We ran rev-vdW-DF2 on an ordered monolayer of the carboxylic acid C9H18O2 (R-COOH → RCOO* + H*, R = octyl, H* on a surface anion) on adsorbate-free Cu$_{2}$O(111) (3.23 molecules per nm², 1 per cell) (remark: a non-stoichiometric surface may be more stable; protons moved, so the layer isn't quite the equation's product; includes a rearrangement of the surface) and found that its number of gauche bonds in the tails is 0 per cell, its mean number of bonds to the surface is 1 per molecule and its bond length from the molecule's O to the surface's Cu is 1.86 Å.
When one Ti atom on free-standing monolayer h-BN with a four-atom hole (one N and its three neighbours) whose 6 rim atoms each carry one H (where it lands, in a periodic sheet of 74 atoms) is calculated with HSE06+rVV10 on r2SCAN+rVV10 geometries, the highest filled level relative to the vacuum (on the atom's side) is -3.52 eV and the lowest empty level relative to the vacuum (on the atom's side) is -1.91 eV.
We ran rev-vdW-DF2//r2SCAN+rVV10 on the reaction [C4H7O]* + Mo(PhEt)2 → [C4H7O]Mo(PhEt)* + PhEt (Mo(PhEt)2 = bis(ethylbenzene)molybdenum) at a full inhibitor layer of butanal (bound by butanal → C4H7O* + ½ H2; 4.0 per nm²) on bare W(110) slab (1.48 nm² cell) (remark: not checked against measurements; a structure isn't fully relaxed; from a constrained structure, not a true saddle) and found that its transition-state energy (relative to the separated reactants) is 1.48 eV and its activation barrier (from the adsorbed state) is 2.15 eV.
We ran r2SCAN+rVV10 on the reaction O-H* + Hf(NO3)4 → O-Hf(NO3)3* + HNO3 at a full inhibitor layer of acetic acid (bound by AcOH + OH* → C2H3O2* + H2O; 3.4 per nm²), less one molecule per cell, on a-SiO$_{2}$ slab with 4.1 surface OH per nm² (1.45 nm² cell) (remark: not checked against measurements; one patch of a glass that a learned potential made; the slab has a lower form) and found that its transition-state energy (relative to the separated reactants) is -0.63 eV, its activation barrier (from the adsorbed state) is 0.86 eV, its shift of the transition-state energy by the inhibitor (inhibited less uninhibited surface, each at its best site) is -0.13 eV, its reaction energy (from the separated reactants to the adsorbed products) is -0.66 eV and its reaction energy (from the separated reactants to the separated products) is -0.03 eV.
We ran HSE06-D3(BJ)//r2SCAN+rVV10 on the reaction SiH4(g) → SiH3* + H* (dissociative adsorption) at the two atoms of one dimer (bare Si and bare Si) on clean silicon (001) 2×1 surface with one germanium atom just beneath the site (2.36 nm² cell) (remark: not checked against measurements) and found that its adsorption energy before reaction (negative if bound) is -0.51 eV and its reaction energy (from the separated reactants to the product) is -2.34 eV.
When the reaction [C5H14NSi]* + Ru(acac)2(CO)2 → acac* + [C5H14NSi]Ru(acac)(CO)2* (Ru(acac)2(CO)2 = bis(acetylacetonato)dicarbonylruthenium) at a full inhibitor layer of (dimethylamino)trimethylsilane (bound by SiMe3(NMe2) → SiC5H14N* + ½ H2; 1.9 per nm²) on bare Ru(0001) slab (1.57 nm² cell, gas at 10 Pa) is calculated with transition-state theory on rev-vdW-DF2//r2SCAN+rVV10 (remark: not checked against measurements; from a constrained structure, not a true saddle; the final products' energy is unknown; with estimated vibrations), the log10 of the net rate per site in s⁻¹, ignoring competing reactions (150 °C) is -45.8, the log10 of the net rate per site in s⁻¹, ignoring competing reactions (250 °C) is -37.8 and the log10 of the net rate per site in s⁻¹, ignoring competing reactions (350 °C) is -32.2.
We ran DFT-LDA on Dy/F co-substituted rutile TiO$_{2}$ (1 Ti-site Dy and 1 O-site F per 8 f.u.) (lowest arrangement found, stress-free, space group Cm, the ideal rutile cell's axes a ≤ b, single domain at 0 K and fixed strain) (remark: the same calculation in r2SCAN+rVV10 missed its lab check; a very soft mode makes the permittivity uncertain along one axis; the cell is polar, so this may be a frozen ferroelectric's response; its symmetry isn't settled; undoped rutile TiO2 comes out much too soft) and found that its lowest principal static permittivity is 37.3, its middle principal static permittivity is 63.1 and its lower bound on the highest principal static permittivity is 110.
When a C atom (bonded to 3 H and C) of intact adsorbed MeCHO on bare Cu(111) (coverage 1.14 per nm²) is calculated with r2SCAN on r2SCAN+rVV10 geometries, the Bader charge of C (ground state) is 0.00 e.